Computed values

compound  system  functional  remark  result
lithium- and phosphorus-codoped wurtzite AlN, with 12.5% and 12.5% of cation sites occupied, respectively  no applied stress, one quasirandom Al36Li6P6N48 supercell, single-domain homogeneous reversal by way of the h-BN-type structure  r2SCAN  not checked against measurements  ferroelectric switching barrier 159.2 meV per formula unit; end-point energy difference of the switching path (final minus initial) at fixed dopant arrangement -52.8 meV per formula unit; half the switched polarization along c 130.6 μC cm⁻²
Sc,W-codoped polar orthorhombic ZrO2 (Pca2₁) with 6.25% Sc and 3.12% W on the cation sites  zero stress, single Zr29Sc2WO64 SQS, lowest-energy unconstrained switching path found, 32 f.u. reversed  r2SCAN+rVV10  not checked against measurements  ferroelectric switching barrier 32.0 meV per formula unit
wurtzite Al0.75Sc0.25N with O on 6.25% of the anion sites and compensating vacancies on 2.08% of the cation sites  (0001) film at -1% biaxial strain, one quasi-random Al35Sc12N45O3 cell, uniform polarization reversal through the layered hexagonal structure  PBEsol  not checked against measurements  ferroelectric switching barrier 308.8 meV per formula unit; end-point energy difference of the switching path (final minus initial) at fixed dopant arrangement 9.3 meV per formula unit
Ga-doped polar orthorhombic Hf0.5Zr0.5O2 (Pca2₁) with Ga on 12.5% of cation sites and charge-compensating vacancies on 3.12% of O sites  -2% biaxially strained (001) film, disorder represented by a single Hf14Zr14Ga4O62 SQS, concerted polarization flip along the tetragonal pathway  HSE06 on r2SCAN+rVV10 geometries  not checked against measurements; the tetragonal structure is distorted  ferroelectric switching barrier 101.5 meV per formula unit
polar orthorhombic Pca21 phase of HfO2 with selenium on 1.56% of the anion sites  mechanically free Hf32O63Se cell, single-domain switching, spacer layers turning polar and polar layers nonpolar  r2SCAN+rVV10  not checked against measurements  ferroelectric switching barrier 76.7 meV per formula unit; end-point energy difference of the switching path (final minus initial) at fixed dopant arrangement 28.3 meV per formula unit; half the switched polarization along c 52.4 μC cm⁻²
zinc- and zirconium-codoped wurtzite AlN, with 16.7% and 16.7% of cation sites occupied, respectively  -1% biaxially strained (0001) film, disorder represented by a single Al32Zn8Zr8N48 SQS, concerted polarization flip through the flat-layered hexagonal structure  PBEsol  not checked against measurements  ferroelectric switching barrier 340.2 meV per formula unit; end-point energy difference of the switching path (final minus initial) at fixed dopant arrangement -7.9 meV per formula unit; half the switched polarization along c 123.8 μC cm⁻²
Mg,Mo-codoped polar orthorhombic ZrO2 (Pca2₁) with 6.25% Mg and 6.25% Mo on the cation sites  stress-free boundary conditions, one quasirandom Zr28Mg2Mo2O64 simulation cell, whole-cell polarization switching that swaps polar and spacer layers  HSE06 on r2SCAN+rVV10 geometries  not checked against measurements; the band's highest image may be no saddle; may be too low, as this method's own top may lie elsewhere; another path to the same state is lower  ferroelectric switching barrier 13.5 meV per formula unit
Be-doped polar orthorhombic Hf0.5Zr0.5O2 (Pca2₁) with Be on 3.12% of cation sites and charge-compensating vacancies on 1.56% of O sites  (111) film, -2% biaxial strain, Zr16Hf15BeO63 SQS cell, homogeneous polarization switching via Pbcm with O crossing the cation planes  r2SCAN+rVV10  not checked against measurements  ferroelectric switching barrier 124.4 meV per formula unit; end-point energy difference of the switching path (final minus initial) at fixed dopant arrangement 5.4 meV per formula unit; half the switched polarization along c 63.0 μC cm⁻²; out-of-plane spontaneous polarization 37.6 μC cm⁻²
polar orthorhombic (Pca2_1) ZrO2, Sc on 6.25% of cation sites, compensating O vacancies on 1.56% of O sites, uncompensated O vacancies on 3.12% of O sites  stress-free, single Zr30Sc2O61 special quasirandom structure, collective polarization reversal through the Pbcm intermediate with oxygen crossing the cation planes  r2SCAN+rVV10  not checked against measurements  ferroelectric switching barrier 126.6 meV per formula unit; end-point energy difference of the switching path (final minus initial) at fixed dopant arrangement 13.7 meV per formula unit; half the switched polarization along c 66.2 μC cm⁻²
wz-BeO  stress-free, lowest unconstrained path found for polarization reversal in 48 formula units  HSE06 on r2SCAN+rVV10 geometries  not checked against measurements  ferroelectric switching barrier 56.6 meV per formula unit
La,Nb-codoped polar orthorhombic HfO2 (Pca2₁) with 6.25% La and 6.25% Nb on the cation sites  film orientation (001), biaxial strain +2%, one Hf28La2Nb2O64 SQS, switching path: uniform, polar ↔ spacer layer swap  r2SCAN  not checked against measurements  ferroelectric switching barrier 2.6 meV per formula unit; end-point energy difference of the switching path (final minus initial) at fixed dopant arrangement -3.1 meV per formula unit; half the switched polarization along c 39.3 μC cm⁻²
calcium- and silicon-codoped wurtzite GaN, with 8.33% and 8.33% of cation sites occupied, respectively  (0001) film, εxx = εyy = 0%, single SQS cell (Ga40Ca4Si4N48), lowest unconstrained switching pathway found, 48 f.u. switched  r2SCAN  not checked against measurements  ferroelectric switching barrier 94.8 meV per formula unit
Gd-doped polar orthorhombic HfO2 (Pca2₁) with Gd on 12.5% of cation sites and charge-compensating vacancies on 3.12% of O sites  film orientation (111), biaxial strain -2%, one Hf28Gd4O62 SQS, switching path: uniform, polar ↔ spacer layer swap  PBEsol  not checked against measurements; includes an atom's hop to another site  ferroelectric switching barrier 57.0 meV per formula unit; end-point energy difference of the switching path (final minus initial) at fixed dopant arrangement 49.0 meV per formula unit; half the switched polarization along c 45.4 μC cm⁻²
La-doped polar orthorhombic HfO2 (Pca2₁) with La on 6.25% of cation sites and charge-compensating vacancies on 1.56% of O sites  (001) film, -2% biaxial strain, Hf30La2O63 SQS cell, homogeneous polarization switching via Pbcm with O crossing the cation planes  HSE06 on r2SCAN+rVV10 geometries  not checked against measurements  ferroelectric switching barrier 163.8 meV per formula unit
AlN (wurtzite), Y content 8.33% of cation sites  -2% biaxially strained (0001) film, disorder represented by a single Al44Y4N48 SQS, concerted polarization flip through the flat-layered hexagonal structure  r2SCAN+rVV10  not checked against measurements  ferroelectric switching barrier 567.6 meV per formula unit; end-point energy difference of the switching path (final minus initial) at fixed dopant arrangement 0.7 meV per formula unit
Ca-doped polar orthorhombic HfO2 (Pca2₁) with Ca on 6.25% of cation sites and charge-compensating vacancies on 3.12% of O sites  (001) film, +2% biaxial strain, Hf30Ca2O62 SQS cell, homogeneous polarization switching via Pbcm with O crossing the cation planes  r2SCAN  not checked against measurements  ferroelectric switching barrier 170.7 meV per formula unit; end-point energy difference of the switching path (final minus initial) at fixed dopant arrangement 0.0 meV per formula unit; half the switched polarization along c 68.8 μC cm⁻²
Pca2₁ ZrO2 with 6.25% Y on cation sites and 3.12% Cl on anion sites  0 GPa, one Zr30Y2O62Cl2 quasirandom supercell, spatially uniform +P to −P switching, tetragonal pathway  LDA  not checked against measurements  ferroelectric switching barrier 57.8 meV per formula unit; end-point energy difference of the switching path (final minus initial) at fixed dopant arrangement 4.8 meV per formula unit; half the switched polarization along c 54.4 μC cm⁻²
zinc- and titanium-codoped wurtzite AlN, with 8.33% and 8.33% of cation sites occupied, respectively  (0001) film, εxx = εyy = 0%, single SQS cell (Al40Zn4Ti4N48), lowest unconstrained switching pathway found, 48 f.u. switched  r2SCAN  not checked against measurements  ferroelectric switching barrier 78.2 meV per formula unit
Si,Sn-codoped polar orthorhombic ZrO2 (Pca2₁) with 3.12% Si and 3.12% Sn on the cation sites  0 GPa, one Zr30SiSnO64 quasirandom supercell, spatially uniform +P to −P switching, tetragonal pathway  HSE06 on r2SCAN+rVV10 geometries  not checked against measurements; the path passes a structure below both polar states  ferroelectric switching barrier 8.2 meV per formula unit
Y,V-codoped polar orthorhombic ZrO2 (Pca2₁) with 3.12% Y and 3.12% V on the cation sites  stress-free boundary conditions, one quasirandom Zr30YVO64 simulation cell, whole-cell polarization switching that swaps polar and spacer layers  HSE06 on r2SCAN+rVV10 geometries  not checked against measurements  ferroelectric switching barrier 24.9 meV per formula unit
Ti-doped polar orthorhombic ZrO2 (Pca2₁) with Ti on 12.5% of cation sites  film orientation (111), biaxial strain -2%, one Zr28Ti4O64 SQS, switching path: uniform, polar ↔ spacer layer swap  PBEsol  not checked against measurements  ferroelectric switching barrier 31.5 meV per formula unit; end-point energy difference of the switching path (final minus initial) at fixed dopant arrangement -0.4 meV per formula unit; half the switched polarization along c 60.6 μC cm⁻²
wurtzite GaN with Mg on 12.5% of the cation sites and W on 4.17% of the cation sites  stress-free, one quasi-random Ga40Mg6W2N48 cell, uniform polarization reversal through the layered hexagonal structure  r2SCAN  not checked against measurements  ferroelectric switching barrier 342.2 meV per formula unit; end-point energy difference of the switching path (final minus initial) at fixed dopant arrangement 5.6 meV per formula unit; half the switched polarization along c 129.2 μC cm⁻²
wurtzite GaN with Li on 8.33% of the cation sites and Zr on 16.7% of the cation sites  stress-free, one quasi-random Ga36Zr8Li4N48 cell, uniform polarization reversal through the layered hexagonal structure  r2SCAN  not checked against measurements  ferroelectric switching barrier 270.1 meV per formula unit; end-point energy difference of the switching path (final minus initial) at fixed dopant arrangement 3.1 meV per formula unit; half the switched polarization along c 121.6 μC cm⁻²
hexagonal wurtzite Al0.75Sc0.25N with a cation-site Hf fraction of 2.08% and an anion-site C fraction of 2.08%  no applied stress, one quasirandom Al35Sc12HfCN47 supercell, single-domain homogeneous reversal by way of the h-BN-type structure  HSE06 on r2SCAN+rVV10 geometries  not checked against measurements  ferroelectric switching barrier 107.4 meV per formula unit
polar orthorhombic (Pca21) HfO2 with Gd on 12.5% of the cation sites and F on 6.25% of the anion sites  stress-free, one quasi-random Hf28Gd4O60F4 cell, uniform polarization reversal with oxygen crossing the cation planes, through Pbcm  r2SCAN+rVV10  not checked against measurements  ferroelectric switching barrier 150.3 meV per formula unit; end-point energy difference of the switching path (final minus initial) at fixed dopant arrangement 12.7 meV per formula unit; half the switched polarization along c 63.3 μC cm⁻²
Ce-doped polar orthorhombic Hf0.5Zr0.5O2 (Pca2₁) with Ce on 12.5% of cation sites  +2% biaxially strained (111) film, disorder represented by a single Hf14Zr14Ce4O64 SQS, concerted polarization flip along the tetragonal pathway  LDA  not checked against measurements  ferroelectric switching barrier 23.5 meV per formula unit; end-point energy difference of the switching path (final minus initial) at fixed dopant arrangement -4.9 meV per formula unit; half the switched polarization along c 45.1 μC cm⁻²
Lu-doped polar orthorhombic HfO2 (Pca2₁) with Lu on 6.25% of cation sites and charge-compensating vacancies on 1.56% of O sites  (111) film, -2% biaxial strain, Hf30Lu2O63 SQS cell, homogeneous polarization switching via Pbcm with O crossing the cation planes  PBEsol  not checked against measurements  ferroelectric switching barrier 149.9 meV per formula unit; end-point energy difference of the switching path (final minus initial) at fixed dopant arrangement 8.3 meV per formula unit; half the switched polarization along c 66.1 μC cm⁻²
Tb-doped polar orthorhombic HfO2 (Pca2₁) with Tb on 6.25% of cation sites and charge-compensating vacancies on 1.56% of O sites  0 GPa, one Hf30Tb2O63 quasirandom supercell, spatially uniform +P to −P switching, tetragonal pathway  PBEsol  not checked against measurements; the tetragonal structure is distorted  ferroelectric switching barrier 63.6 meV per formula unit; end-point energy difference of the switching path (final minus initial) at fixed dopant arrangement 18.9 meV per formula unit; half the switched polarization along c 49.5 μC cm⁻²
Y-doped polar orthorhombic HfO2 (Pca2₁) with Y on 12.5% of cation sites and charge-compensating vacancies on 3.12% of O sites  0% biaxially strained (111) film, disorder represented by a single Hf28Y4O62 SQS, concerted polarization flip along the tetragonal pathway  r2SCAN  not checked against measurements; the tetragonal structure is distorted  ferroelectric switching barrier 44.4 meV per formula unit; end-point energy difference of the switching path (final minus initial) at fixed dopant arrangement 36.0 meV per formula unit; half the switched polarization along c 36.9 μC cm⁻²
Sn-doped polar orthorhombic HfO2 (Pca2₁) with Sn on 6.25% of cation sites  (001) film, +2% biaxial strain, Hf30Sn2O64 SQS cell, homogeneous polarization switching via Pbcm with O crossing the cation planes  PBEsol  not checked against measurements  ferroelectric switching barrier 174.7 meV per formula unit; end-point energy difference of the switching path (final minus initial) at fixed dopant arrangement 0.3 meV per formula unit; half the switched polarization along c 73.4 μC cm⁻²
Sc-doped polar orthorhombic HfO2 (Pca2₁) with Sc on 6.25% of cation sites and charge-compensating vacancies on 1.56% of O sites  film orientation (111), biaxial strain +1%, one Hf30Sc2O63 SQS, switching path: uniform, polar ↔ spacer layer swap  PBEsol  not checked against measurements; another path to the same state is lower  ferroelectric switching barrier 87.8 meV per formula unit
Sr-doped polar orthorhombic ZrO2 (Pca2₁) with Sr on 6.25% of cation sites and charge-compensating vacancies on 3.12% of O sites  (001) film, εxx = εyy = 0%, single SQS cell (Zr30Sr2O62), lowest unconstrained switching pathway found, 32 f.u. switched  r2SCAN+rVV10  not checked against measurements  ferroelectric switching barrier 23.8 meV per formula unit